Simulation summary

Y2Ni15Ru2 [R-3m] | r²SCAN | plasma frequency: 2.82 eV | rms Fermi velocity: 2.00 ×10⁵ m/s | resistivity times mean free path: 15.6 ×10⁻¹⁶ Ω m² | lowest plasma frequency: 2.66 eV | highest plasma frequency: 3.12 eV | resistivity times mean free path along best axis: 13.7 ×10⁻¹⁶ Ω m²
InSn3Y2 [Cmmm, orthorhombic] | r²SCAN | plasma frequency: 5.08 eV | rms Fermi velocity: 7.77 ×10⁵ m/s | resistivity times mean free path: 16.0 ×10⁻¹⁶ Ω m² | lowest plasma frequency: 4.65 eV | highest plasma frequency: 5.64 eV | resistivity times mean free path along best axis: 13.0 ×10⁻¹⁶ Ω m²